Calculated properties

r2SCAN+rVV10 predicts that the reaction O-Ru(C5H5)* + O3 → O-Ru(C5H5O3)* (oxidant's insertion; following O-H* + RuCp2 → O-Ru(C5H5)* + CpH; the grafted Ru is bonded to one O and one OH of the surface) on α-cristobalite SiO$_2$(101) with 4.9 single Si-OH groups per nm² (slab model with a 1.63 nm² lateral cell) (remark: not checked against measurements; a barrierless path may exist; a spin crossing wasn't calculated; its electronic state is in doubt; one determinant describes ozone poorly) has an E$_{TS}$ relative to separated reactants of -0.42 eV and a ΔE‡_rev of 1.00 eV.
PBEsol on r2SCAN+rVV10 geometries predicts that a ferroelectric Pca2_1 ZrO$_2$(001) film sandwiched between W(110) electrodes under short-circuit conditions (8 cation planes thick, bcc W strained to fit the film, abrupt single-domain model, polarization counted from cubic fluorite, with 1 O added for each outermost cation at its top interface, polarized toward the top interface) (remark: not checked against measurements) has a normal component of the electric field within the film (negative if directed against the polarisation) of -1.1 MV/cm.
LAK on r2SCAN geometries gives an O atom (bonded to 4 Zn; 3.84 Å from the defect) at interstitial H (charge -1; as a hydroxyl; nearest metals Zn at 2.4 Å, Zn at 2.4 Å, Zn at 2.4 Å, Zn at 2.6 Å and Zn at 2.7 Å) in amorphous In-Zn oxide (In:Zn = 1:5) (remark: such values missed their lab check; a learned potential made the glass; metals trap two of the electrons, and in HSE06 such forms are almost never as stable as charge +1; includes a lasting rearrangement of the glass) a ¹⁷O quadrupolar coupling constant C_Q of 2.72 MHz.
PBE0-D3(BJ) on r2SCAN+rVV10 geometries predicts that the reaction Hf-O + H2 → Hf-H + H-O of one molecule with one Hf-O bond in amorphous HfAl2O5 (at one 2 Å bond picked as typical, with the attacked Hf bonded to 7 O, and the leaving O to 1 Al and 2 Hf at angles of 103° and 121° to the bond) (remark: not checked against measurements; a learned potential made the glass; the search is unsure in glasses with a metal) has a pre-reactive complex energy relative to the separated reactants (free molecule and empty glass) of 0.64 eV.
B3LYP-D4/C-PCM predicts that the wet-etch step in which H$_3$PO$_4$ in water breaks the Si-C bond of the SiC or SiCO model cluster Si(OH)$_2$F-CH$_2$SiH$_3$ (3 additional explicit water molecules, 1 M etchant, associative mechanism) (remark: this method missed its lab check) has a Gibbs free energy rise ΔG (25 °C, between the two barrier-defining points of ωB97M-V) of 170.9 kJ/mol.
GGA-PBEsol predicts that an individual Fe atom on the (111) surface of Pd has a minimum adatom–Pd distance at the TS of the lowest-barrier hop of 2.28 Å, a perpendicular height at the transition state for the most favourable hop, referenced to the clean surface's highest atom of 1.64 Å, a Bader charge in the transition state (TS) of the easiest hop of 0.60 e and a magnitude of the Hirshfeld atomic spin population N↑ − N↓ of the adatom at the easiest hop's saddle point of 3.58 Bohr magnetons.
LDA on r2SCAN+rVV10 geometries predicts that a Pca2_1 Hf$_{0.5}$Zr$_{0.5}$O$_2$ (101) slab in vacuum (12 cation layers) (polar axis along c, alternating Hf and Zr planes, 1 OH⁻ adsorbed on the positive surface and 1 H⁺ on the negative surface per 37 Å² cell) (remark: not checked against measurements; the bare film is only metastable) has a total-energy change per pair of compensating surface charges, relative to the bare film, with H$_2$O consumed (negative if favored) of -3.769 eV.
rev-vdW-DF2 gives the surface step Al(CH$_3$)$_2$Cl(ads) → Al(CH$_3$)Cl(ads) + CH$_3$(ads) on Al/Ni-terminated NiAl(110) with a preadsorbed CH$_3$ coverage of 7.5 nm⁻² (slab area 0.94 × 10⁻¹⁴ cm² per cell) (remark: the layer has a lower arrangement that the search missed; the barrier may be far too high, as the path may not begin at the reactant's lowest pose; the saddle has no imaginary mode on a rigid slab; the layer rearranges into a higher form than its reference, and a lower one may exist) a breaking Al-C bond distance at the TS of 3.09 Å, a net Bader charge of the adsorbate at the transition state of -0.15 e and a zero-point energy correction to the forward activation energy of 0.02 eV.
r2SCAN on HSE06 geometries gives the (C$_\text{Si}$ + N$_\text{C}$) complex in 4H-silicon carbide (P6$_3$mc, No. 186) (4H polytype, charge 0, spin 1/2, on the hexagonal site of C and the quasi-cubic site of Si, about Cs symmetry, nucleus: C with 1 C at 1.57 Å and 3 Si at 1.91 to 1.93 Å, 1.57 Å from the atom with the most spin) a local spin population from Voronoi analysis of 0.008 electrons.
LC-ωPBE-D3(BJ)/SMD//B3LYP-D4 gives the aqueous cleavage of the Si-N bond of SiF3-NHSiH3 (a cluster model of silicon nitride) by HF (6 further explicit waters, etchant at 1 mol/L, associative path) (remark: this method missed its lab check) a reactant-complex free energy at 25 °C, referenced to the free reactants of 35.1 kJ/mol, a Gibbs energy of activation for TS1 measured from the separated reactants (Si-F formation and H transfer, 25 °C) of 38.9 kJ/mol, a relative Gibbs energy of intermediate 1 (adduct, 25 °C, separated reactants = 0) of -6.6 kJ/mol, a G$_{rel}$ of the 2nd TS (H transfer, 25 °C, reference: reactants at infinite separation) of -1.7 kJ/mol, a G$_{rel}$ of intermediate 2 (adduct, 25 °C, reference: reactants at infinite separation) of -17.0 kJ/mol and a ΔG(TS3, Si–O formation) vs. separated reactants at 25 °C of 2.5 kJ/mol.
GGA-PBEsol predicts that cleavage through a sheet of interstitial H in the (110) plane of Fe (Im-3m) (4.55 H per nm² or 1 per 4 primitive cells of the plane, neutral cell, cut between atomic planes 1.97 Å apart) has a change in relaxed work of separation per H atom (bulk-to-surface segregation energy, negative if embrittling) of -1.07 eV and a relative change in relaxed work of separation with respect to the pure crystal of -13.3 %.
binary-encounter-Bethe (BEB) theory on G0W0 levels//ωB97X-D3(BJ) predicts that gaseous SeOF4 (name: tetrafluorooxoselenium) (remark: not checked against measurements) has an electron-impact TICS at 200 eV of 8.06 Å², an electron-impact TICS at 500 eV of 5.33 Å² and an electron-impact TICS at 1000 eV of 3.40 Å².
r2SCAN+rVV10 predicts that CoCp2 adsorbed on a free monolayer of WS2 (coverage 0.72 per nm², intact) (remark: the gap nearly closes, so it's sensitive to the cell and method) has a minimum nonbonded C(ads)···S(surf) distance of 3.32 Å, a largest Co-C bond length change upon adsorption of -0.033 Å and a largest C-C bond length change upon adsorption of -0.011 Å.
HSE06 at r2SCAN's lattice predicts that Al on Ga's site in wurtzite GaN (P63mc) (charge 0, C3v symmetry, local vibrational mode: the highest of 2, 2-fold degenerate, in a phonon gap) (remark: its lab check passed, but had no case like this) has a harmonic frequency of 396 cm-1.
r2SCAN on r2SCAN+rVV10 geometries predicts that a C atom (in CH3In; bonded to 3 H and In) of reacted InMe3 (split into CH3In (on Ta) and 2 × CH3 (on Ta)) on bare Ta(110) (coverage 0.81 per nm²) (remark: other products may be lower; a charge-transfer final state, so the main line may lie higher) has a C Bader charge (core-hole state, incl. hole charge) of -1.20 e and a Bader electrons gained by the adsorbate upon core-hole creation (overestimates the charge transfer) of 0.84.
r²SCAN predicts that an extra O atom in amorphous Ta50Si20N30 (in one cell, at the most stable site, with nearby atoms Ta 2.06, Ta 2.16, Ta 2.16, Ta 2.17 Å away, without zero-point energy) (remark: not checked against measurements; a most stable site has a host atom moved to another place, and a lower one may have been missed; a learned potential made the glass) has a ΔE$_{sol}$ per atom from triplet O$_2$(g) at the lowest-energy site of -3.87 eV.
HSE06 on r2SCAN+rVV10 geometries predicts that rock-salt GaN co-doped with 37.5 at.% Mg and 12.5 at.% W (cation basis) (fully relaxed, single Ga$_{24}$Mg$_{18}$W$_6$N$_{48}$ SQS) (remark: not checked against measurements) has a VBM position with the wurtzite VBM as zero, anion-aligned of -0.63 eV and a CBM relative to wurtzite CBM (aligned at the anions) of 0.76 eV.
harmonic transition-state theory on r2SCAN+rVV10//rev-vdW-DF2 predicts that the reaction HCOOH* → HCOO* + H* on Ru(0001) precovered with 1.3 hfac per nm² (1.59 nm² cell, hfac: hexafluoroacetylacetonate) (remark: the same calculation in rev-vdW-DF2 missed its lab check on clean surfaces' barriers) has a log10 of the reverse reaction rate per site in s⁻¹ at unit coverages and 300 °C of 0.0.
r2SCAN+rVV10 gives one H2O molecule in amorphous TiSi2O6 (at one cell's bottleneck, in a ring of 5 Ti, 7 Si and 12 O atoms, centred 1.82 Å from the nearest atom of the undisturbed glass, closest contact H to O 2.02 Å) (remark: not checked against measurements; a learned potential made the glass; one of the path's saddles is unconfirmed, so the barrier may be too low; a lower path may be missing) an activation energy for permeation, from the gas phase to the top of the easiest path through the glass of -0.18 eV, an energy barrier for diffusion along the easiest path through the glass (highest point minus lowest-energy site) of 0.94 eV and a ZPE correction to the permeation barrier of 0.10 eV.
PBEsol ΔSCF on HSE06 geometries gives a Ga atom (bonded to 5 O at 1.87 to 2.04 Å; bonded to the added O; 3.0 Å into the amorphous InGaZnO4 from the interface) at interstitial O (charge -2; 1.8 Å into the amorphous InGaZnO4 from the interface) in a stack of amorphous SiO$_2$/amorphous InGaZnO$_4$ heterostructure (remark: atoms' shifts narrowly missed their lab check; one small model of the interface; includes a wider rearrangement of the stack) a ΔBE(Ga 2p) vs. the interior mean of defect-free amorphous InGaZnO$_4$ of -0.91 eV, a Ga 2p initial-state shift with respect to the average binding energy in the interior of the amorphous InGaZnO$_4$ without the defect of -1.00 eV and a final-state contribution to the Ga 2p core-level shift relative to the mean line inside defect-free amorphous InGaZnO$_4$ of 0.09 eV.
r2SCAN on HSE06 geometries predicts that La on Hf's site next to Zr on Hf's site in monoclinic HfO2 (P21/c) (charge +1, spin 1, about C1 symmetry, nucleus: O with 1 O at 2.10 Å and 4 Hf at 2.20 to 2.45 Å, 4.9 Å from the atom with the most spin) (remark: in a test radical the isotropic part was over 25% off the all-electron value) has an isotropic hyperfine interaction with the oxygen-17 nucleus of -46.1 MHz and an anisotropic ¹⁷O hyperfine coupling constant b (A∥ = a + 2b) of -33.9 MHz.
G0W0@ωB97X-D3(BJ)//ωB97X-D3(BJ) gives gaseous RuO2(OH) (name: hydroxodioxoruthenium) (remark: not checked against measurements) a vertical ionization energy from occupied level 7 (counted from the HOMO, degenerate levels as one) of 13.6 eV, a vertical ionization energy from occupied level 8 (counted from the HOMO, degenerate levels as one) of 13.8 eV, a vertical ionization energy from occupied level 9 (counted from the HOMO, degenerate levels as one) of 14.9 eV, a vertical ionization energy from occupied level 10 (counted from the HOMO, degenerate levels as one) of 15.1 eV, a vertical ionization energy from occupied level 11 (counted from the HOMO, degenerate levels as one) of 15.4 eV and a vertical ionization energy from occupied level 12 (counted from the HOMO, degenerate levels as one) of 16.0 eV.
r2SCAN molecular dynamics predicts that the recoil ejection of GeH2SiF3 from the surface of slab of Si$_{0.5}$Ge$_{0.5}$(100)-(2×1) with each dimer atom capped by a single H and HF subsequently added at an areal density of 4.9 nm⁻² (single trajectory, recoil energy 4.507 eV, whole GeH$_2$SiF$_3$ group kicked along the outward surface normal, 1 Ge–Si bond to the surface, group's Ge atom 1.66 Å below the topmost atom, 1.22 nm² cell, 0 K) (remark: may be off, as the trajectory didn't conserve energy well) has a ΔE$_{pot}$(t = 625.3 fs) of 3.53 eV, a ΔE$_{pot}$(t = 712.3 fs) of 3.32 eV and a ΔE$_{pot}$(t = 790.3 fs) of 3.36 eV.
HSE predicts that an As vacancy with 2 added H near the interface of Al$_2$O$_3$ on Ga-terminated GaAs(001) (depth 1.7 Å in GaAs from interface 1, upper cation-terminated GaAs(001)/Al$_2$O$_3$ interface) (remark: one site in one model) has a net spin magnetic moment in charge state 0 of 1 Bohr magnetons and a largest atomic Hirshfeld spin population, on Ga, charge state 0 of 0.21 Bohr magnetons.
harmonic transition-state theory on r2SCAN+rVV10//rev-vdW-DF2 gives (CH$_3$)$_3$CNH$_2$* → CH$_3$C(CH$_2$)(CH$_3$)NH$_2$* + H* on Cp-precovered Mo(110) (2.3 Cp/nm²) (slab area 1.75 × 10⁻¹⁴ cm² per cell) (remark: the same calculation in rev-vdW-DF2 missed its lab check on clean surfaces' barriers; any barrier to entering the layer is left out; may be too fast, as any rise to the separated fragments isn't counted) a log10 of the reactive sticking probability at 300 °C, assuming no blocking by the layer of -0.7.
HSE06 at r2SCAN's lattice gives the (As$_\text{Ga}$ + Be$_\text{Ga}$) complex in ZB gallium arsenide (charge 0, Cs symmetry, local vibrational mode: the 2nd highest of 3) a harmonic wavenumber for a supercell of 64 lattice sites with single-k-point sampling of 488 cm-1.
HSE06 on r2SCAN geometries predicts that an H atom (neighbours In at 1.78 Å (which has 5 O), In at 2.36 Å (5 O); nearest O at 2.54 and 2.67 Å) at an O vacancy with one H 3.6 Å away (charge -1; as H on metal; the missing O was bonded to 3 In and 1 Ga; the metals nearest to the vacant site are Ga at 1.3 Å, In at 1.7 Å, In at 2.6 Å, In at 2.6 Å and In at 3.7 Å) in amorphous InGaO_x (In/Ga = 3/1) (remark: such values missed their lab check, which had only other elements; a learned potential made the glass; metals trap two of the electrons, and in HSE06 such forms are almost never as stable as charge +1) has a ²H C_Q of 0.057 MHz and an asymmetry parameter η of the electric field gradient tensor of 0.08.
r2SCAN ΔSCF on r2SCAN+rVV10 geometries gives a surface O atom (bonded to 3 Y, and to C of the adsorbate; 0.3 Å below the adsorbate-free surface's top heavy atom) beside intact adsorbed HCOOH on Y$_2$O$_3$(111) (bixbyite, clean surface) (adsorbate coverage of 0.52 per nm²) (remark: its lab check passed, but had no case like this; at best metastable, as a reacted form is lower) an O 1s binding energy (referenced to the vacuum level of the adsorbate-free surface, calibrated to one measured line) of 535.77 eV, a ΔE$_B$(O 1s) relative to the substrate line of 1.96 eV, an initial-state O 1s chemical shift referenced to the substrate signal of 1.02 eV and a relaxation contribution to the O 1s chemical shift with respect to the substrate peak of 0.94 eV.
ωB97X-D3(BJ) gives the gas-phase abstraction Cu(hfac)(vtms) + H → Cu(Si(CH2)(CH3)2(CHCH2))(hfac) + H2 (hfac: hexafluoroacetylacetonate, vtms: vinyltrimethylsilane, SiC5H12) a length of the reacting C–H bond in the first reactant of 1.10 Å, a C–H Mayer bond order in the first reactant (reacting bond) of 0.92, a q$_{Hirshfeld}$(Cu) in the first reactant of 0.46 e and a C Hirshfeld charge (reaction site, first reactant) of -0.23 e.
r2SCAN+rVV10 predicts that the B$_\text{S}$ defect in Ge$_4$S$_3$Se (P-1, No. 2) (ordered compound, not a random alloy, Wyckoff site 2i, 3 × Ge at d$_{avg}$ = 2.43 Å) (remark: this charge state isn't settled) has a nearest-neighbour distance d$_{NN}$ of B (neighbour: S), charge +3 of 1.79 Å, a boron displacement from the lattice site in the +3 charge state of 2.53 Å, a nearest-neighbour distance d$_{NN}$ of B (neighbour: S), charge +1 of 1.93 Å, a boron displacement from the lattice site in the +1 charge state of 1.15 Å, a nearest-neighbour distance d$_{NN}$ of B (neighbour: Ge), charge -1 of 2.09 Å and a boron displacement from the lattice site in the -1 charge state of 0.24 Å.
HSE predicts that the Na$_\text{Al}$ defect in AlGa$_3$P$_4$ (P-43m, No. 215) (chemically ordered alloy) has a (0/-) defect level above the top of the valence band of 0.49 eV, a (0/-) defect level below the bottom of the conduction band of 1.80 eV, a (-/2-) defect level above the top of the valence band of 0.82 eV and a (-/2-) defect level below the bottom of the conduction band of 1.46 eV.
optB86b-vdW on r2SCAN geometries gives the Os$_\text{V}$ defect in divanadium nitride (V$_2$N) (P-31m, No. 162) (rich limits from the elemental reference phases or the onset of spontaneous vacancy formation, neglecting secondary compound phases) (remark: not checked against measurements) a heat of solution of bulk osmium at the V-rich limit of 2.43 eV and a heat of solution of bulk osmium at the N-rich limit of 0.78 eV.